At the SCAN+rVV10 level, Ta substituting for Ti in TiAuAl (space group F-43m) (1 in 8) (remark: doubtful: it includes the strain energy of another functional's geometry) shows a substitution energy E_sub of 1.72 eV.
According to r2SCAN+D3(BJ)-ATM+SOC, a 2D sheet of InS (space group R-3m) (4 layers) has an ionization energy of 6.13 eV.
At the HSE06 level, the (010) surface of CoCu₇ (space group P2₁/m) (3.7 Å film) (remark: doubtful: the result may owe much to the strain of another method's geometry) shows a magnetization M of 0.28 μ_B/atom.
At the PBEsol level, the (100) surface of Rb₂MgClBr₃ (space group Immm) (10.0 Å film) shows a surface formation energy of 0.18 J m-2.
At the LDA level, Ni₂In₅Au₃Ag₂ (space group Imm2) (remark: doubtful: it includes the strain energy of another functional's geometry) shows a mixing enthalpy with respect to P4/mmm NiAu₄Ag and P4/mmm NiIn₄Ag of -81.19 meV atom⁻¹.
According to PBEsol, V_Nb× (next to 4 Nb and 4 W) in Nb₂WMo (space group F-43m) (32-atom cell) has a density of electronic states g(E) within roughly 0.4 eV on either side of the Fermi level of 0.728 states/eV per atom.
According to rVV10, V_Zr× (site 4 of 4) in HfZr₄Se₇Te₃ (space group P3m1) (45-atom cell) has a density of electronic states g(E) within roughly 0.4 eV on either side of the Fermi level of 0.398 states/eV per atom.
At the PBEsol level, YSc3Sb4 (space group Cmmm) shows a density of electronic states g(E) within roughly 0.4 eV on either side of the Fermi level of 0.196 states/eV per atom.
According to r²SCAN, Mg₃Sc₃Pd₂Au (space group P-62m) has a cell length a of 7.187 Å, a lattice constant c of 3.927 Å, a D_calc of 5.839 g/cc, a ⟨dNN⟩ of 2.776 Å and a closest atom–atom distance of 2.694 Å.
At the PBEsol level, S_B in CeCo4B4-type YRh₄B₄ (1 in 16) shows a density of electronic states g(E) within roughly 0.4 eV on either side of the Fermi level of 0.381 states/eV per atom.
At the r²SCAN level, V₂FePt₆ (space group P-62m) (remark: not the ground state; doubtful) shows a density of electronic states g(E) within roughly 0.4 eV on either side of the Fermi level of 0.733 states/eV per atom, a spin polarization near the Fermi level of -8.26 % and a maximum spin magnetic moment on a single atom of 3.197 Bohr magnetons.
At the r2SCAN+rVV10 level, V_Mn× in CsMnBr₃ (space group P6₃/mmc) (30-atom cell) (remark: not the ground state) shows a total spin moment ms of the cell of 23 Bohr magnetons and a maximum spin magnetic moment on a single atom of 4.575 Bohr magnetons.
According to r²SCAN, TaMoRuCo4Rh (space group Amm2) has a Rh–neighbour distance averaged over the 12 closest atoms of 2.604 Å.
According to HSE06, the (100) surface of BaFe₂Si₂ (space group I4/mmm) (8.1 Å film) has a magnetization M of 0.98 μ_B/atom.
According to MGGAC, the (11-20) surface of CsGaBiH (space group P3m1) (6.8 Å film) has a theoretical band gap Eg of 1.59 eV.
At the SevenNet-0 (machine-learned potential) level, the (10-10) surface of SrLa₂ (space group P-3m1) (13.1 Å film) shows a surface formation energy of 0.21 J m-2.
At the HSEsol level, the (010) surface of Mg2Rh3In (space group Cmmm) (13.2 Å film) shows a density of electronic states g(E) within roughly 0.2 eV on either side of the Fermi level of 0.386 states/eV per atom.
At the HSEsol level, the (101) surface of SrLa3Zn2 (space group P4/mmm) (10.9 Å film) shows a theoretical band gap Eg of 0.00 eV.
According to rev-vdW-DF2, GaIn₃N₃As (space group Pm) has a V/N of 17.3 Å^3/atom.
According to HSE06, CsCNSe (space group Pnma) has an E_form of -0.40 eV atom⁻¹.
According to r²SCAN, Zn_Al in ScCu₄Al (space group F-43m) (1 in 4) has a substitution energy E_sub of 0.48 eV.
At the PBEsol+DMFT level, a neutral Ni vacancy in NiZrF6 (space group R-3) (32-atom cell) shows a largest local d moment surviving at long times in the paramagnet of 1.868 Bohr magnetons and a largest instantaneous d-shell magnetic moment of 1.902 Bohr magnetons.
According to HSE06, the (001) surface of TiRuO3 (space group P21/m) (13.4 Å film) has a surface formation energy of 0.71 J m-2.
According to PBEsol, the (110) surface of Nb₅Mo₃ (space group P4/mmm) (11.3 Å film) has a surface formation energy of 2.71 J m-2.